{"formula": "ZrAg5", "sg": "P4/mmm, #123", "case": "(110)-oriented surface, 4.1 Å thick", "xc": "r2SCAN+SOC", "remark": "doubtful", "DOS near EF (about ±0.2 eV) [states/eV per atom]": 0.805}